PBE+D3 predicts that a two-dimensional (2D) nanosheet of Sb2SeTe2 (space group R3m, rhombohedral) (1 layer) (remark: doubtful) has an electron affinity of 4.56 eV.
vdW-DF-C09 predicts that a (0001)-oriented surface of indium gallium oxide InGaO3 (space group R-3, rhombohedral) (14.1 Å film) has an electron affinity of 4.57 eV.
HSE06@PBE predicts that the B1 lead monotelluride(001) surface (19.3 Å film) has an electron affinity of 3.49 eV. When PbTe (cubic, Fm-3m) is measured, the electron affinity is 4.6 eV (298 K).
GGA-PBE gives a (11-20)-oriented surface of lithium bismuth niobium oxide Li2BiNbO6 (space group R-3, rhombohedral) (7.9 Å film) an electron affinity of 6.04 eV.
r²SCAN predicts that the B3 aluminium arsenide(110) surface (10.0 Å film) has an electron affinity of 4.56 eV. Experiment gives AlAs (F-43m) an electron affinity of 3.5 eV (approximate value).
DFT-LDA gives a (001)-oriented surface of lanthanum yttrium oxide La4Y2O9 (space group C2/m, monoclinic) (8.8 Å film) an electron affinity of 1.76 eV.
LAK gives a two-dimensional (2D) nanosheet of germanium(II) telluride an electron affinity of 3.27 eV.
HSE gives the (11-20) surface of TiSi3C4 (space group P3m1) (7.8 Å film) an electron affinity of 3.60 eV.
HSE06@PBE predicts that the rubidium silicofluoride(110) surface (space group Fm-3m, cubic) (9.2 Å film) has an electron affinity of 1.23 eV.
PBE0@PBE predicts that a sheet of NaGeI3 (space group P21/m) (2 layers) has an electron affinity of 2.72 eV.
GGA-PBEsol gives a (100)-oriented surface of tin silicide SnSi2 (space group Imma, orthorhombic) (8.1 Å film, hydrogen-capped) an electron affinity of 3.83 eV.
vdW-DF-cx gives the (110) surface of chalcopyrite ZnSnP2 (space group I-42d) (7.9 Å film) an electron affinity of 4.42 eV. When ZnSnP2 (chalcopyrite, I-42d) is measured, the electron affinity is 4.25 eV.